At the r2SCAN + SOC level, electrons in PbSe3 (P21/m) (remark: The undoped crystal's own electrons and holes change the coefficient by 10 μV/K or more up to 10¹⁸ per cm³ at 300 K, up to 10¹⁹ at 600 K and up to 10²⁰ at 900 K, and the second set's often at heavier doping and lower temperature too. Those values, of which some even have their sign reversed, hang on the gap, and on giving electrons and holes the same relaxation time. r2SCAN usually makes a gap too narrow. HSE06 gives these bands a gap of 0.39 eV) shows a highest power factor over relaxation time (with a coefficient of at least 100 microvolt per K, 300 K) of 5.3 ×10¹⁰ W/(m K² s) and a highest power factor over relaxation time (with a coefficient of at least 100 microvolt per K, 600 K) of 20 ×10¹⁰ W/(m K² s). At the HSE06 + SOC level, holes in anti-K2NiF4-type Sr4P2O shows a highest power factor over relaxation time (300 K) of 14 ×10¹⁰ W/(m K² s), a highest power factor over relaxation time (600 K) of 34 ×10¹⁰ W/(m K² s) and a highest power factor over relaxation time (900 K) of 51 ×10¹⁰ W/(m K² s). According to r2SCAN + SOC, holes in zircon-type VDyO4 has a highest power factor over relaxation time (300 K) of 16 ×10¹⁰ W/(m K² s), a highest power factor over relaxation time (600 K) of 40 ×10¹⁰ W/(m K² s) and a highest power factor over relaxation time (900 K) of 54 ×10¹⁰ W/(m K² s). According to HSE06 + SOC, electrons in monoclinic ScSb3S6 (P21/m, monoclinic) has a highest power factor over relaxation time (300 K) of 5.6 ×10¹⁰ W/(m K² s), a highest power factor over relaxation time (600 K) of 10 ×10¹⁰ W/(m K² s) and a highest power factor over relaxation time (900 K) of 15 ×10¹⁰ W/(m K² s).